First-principles data

Q: What does PBEsol ΔSCF on r2SCAN+rVV10 geometries give for a surface Hf atom (bonded to 6 O and H, and to C of the adsorbate; 1.5 Å below the adsorbate-free surface's top heavy atom) beside intact adsorbed ZrCp(NMe2)3 on bare m-HfO2(-111) surface (at a coverage of 0.76/nm²) (remark: its lab check passed, but had no case like this; less sure for a transition metal in a compound)?
A: The Hf 4f7/2 binding energy shift relative to the substrate peak is -0.01 eV.

Q: What does HSE06 ΔSCF on r2SCAN+rVV10 geometries give for a Hf atom (bonded to 4 Cl, and to 3 O of the surface) of intact adsorbed HfCl4 on hydroxylated (1-102)-oriented α-Al2O3 slab with 4.1 singly coordinated and 4.1 bridging OH groups per nm² (at a coverage of 0.82/nm²) (remark: not checked against measurements; a bond of the surface opens; less sure for a transition metal in a compound)?
A: The Hf 4f7/2 core-level shift with respect to Hf bound to 4 Cl atoms in gaseous HfCl4 is -2.20 eV.

Task: estimate the HSE06 ΔSCF on r2SCAN+rVV10 geometries result for a Hf atom (bonded to 3 N and 2 C, and to 2 O of the surface) of intact adsorbed HfCp(NMe2)3 on hydroxylated monoclinic ZrO2 (-111) facet with 4.5 μ-OH groups per nm² (at a coverage of 0.75/nm²) (remark: not checked against measurements; partly dissociated, with a bond stretched by over 18%; at best metastable, as a reacted form is lower; a bond of the surface opens; less sure for a transition metal in a compound).
Answer: ΔEB(Hf 4f7/2) vs. gas-phase CpHf[N(CH3)2]3 (Hf bonded to 3 N and 5 C) 0.29 eV